Calculated properties

CCCCC* fragmentation step giving CCC* + C2* on an IrAl(110) slab with an Al/Ir mixed termination by harmonic transition-state theory on rev-vdW-DF2 (remark: this method missed its lab check on barriers) => log10 k$_{fwd}$ (s⁻¹) at 200 °C -0.5, log10 k$_{fwd}$ (s⁻¹) at 300 °C 1.7, log10 k$_{fwd}$ (s⁻¹) at 400 °C 3.2, common logarithm of the rate constant of the back reaction in s⁻¹ per site, at 300 °C and unit coverages 1.6